Computed values

HSE06 hybrid DFT run on hafnium oxide in Pca2₁, Sc_Hf–Mg_Hf pair finished: metastable (-1/-2) double acceptor level above the valence band = 1.94 eV, metastable (-1/-2) double acceptor level below the conduction band = 4.14 eV, metastable (-2/-3) triple acceptor level above the valence band = 1.44 eV, metastable (-2/-3) triple acceptor level below the conduction band = 4.65 eV
HSE06 hybrid DFT run on cubic yttrium oxide in Ia-3, Hᵢ–N_O pair finished: metastable acceptor ionization energy (0/-1) = 5.43 eV, metastable (0/-1) acceptor level below the conduction band = 0.23 eV, metastable (-1/-2) double acceptor level above the valence band = 3.63 eV, metastable (-1/-2) double acceptor level below the conduction band = 2.03 eV
HSE06 hybrid DFT run on monoclinic zirconia, Cl_O–Ca_Zr pair finished: E_bind for Ca_Zr⁻² + Cl_O⁺¹ → (Ca_Zr–Cl_O)⁻¹ (positive means attraction) = 0.95 eV, E_bind for Ca_Zr⁻² + Cl_O⁰ → (Ca_Zr–Cl_O)⁻² (positive means attraction) = 0.75 eV
r²SCAN+rVV10 with HSE06 band edges run on ordered Hg₀.₅Zn₀.₅Te in P-4m2, point defect Li_Zn, in the growth that favours it most finished: formation energy E_f of the defect with charge 0 for a Fermi level at the top of the valence band = 0.53 eV, formation energy E_f of the defect with charge -1 for a Fermi level at the top of the valence band = 0.55 eV